{"formula": "CH₃CH₂CH₂* → CH₃CH₂CH* + H* on Ru(101̄1)", "xc": "harmonic transition-state theory on RPBE//rev-vdW-DF2", "lg(k_fwd/s⁻¹) at 200 °C": 10.2, "lg(k_fwd/s⁻¹) at 300 °C": 10.7, "lg(k_fwd/s⁻¹) at 400 °C": 11.2, "log10 of the backward rate constant in site⁻¹ s⁻¹ at 300 °C and unit coverages": 4.5}
{"formula": "CCCHO(a) → HCO(a) + C2(a) on the molybdenum (111) surface", "xc": "harmonic transition-state theory on optB88-vdW//rev-vdW-DF2", "remark": "the same calculation in rev-vdW-DF2 missed its lab check on barriers", "lg(k_fwd/s⁻¹) at 200 °C": 9.6, "lg(k_fwd/s⁻¹) at 300 °C": 10.2, "lg(k_fwd/s⁻¹) at 400 °C": 10.6, "log10 of the backward rate constant in site⁻¹ s⁻¹ at 300 °C and unit coverages": 9.4}